First-principles data

We ran hybrid DFT (HSE06) on a neutral V_B center in NaSr3Be3B3O9F4 (space group R3m, rhombohedral) (46-site supercell) (remark: doubtful: this method may have relaxed the cell to another structure than the given one) and found that its theoretical largest gap near E_F is 3.281 eV, its theoretical electronic gap between occupied and empty levels is 2.125 eV, its total spin moment per cell is 1 μ_B and its maximum local spin moment is 0.735 μ_B.
We ran MVS on Hg3ZnS4 (space group P-43m, cubic) and found that its theoretical largest gap near E_F is 1.241 eV and its theoretical electronic gap between occupied and empty levels is 1.241 eV.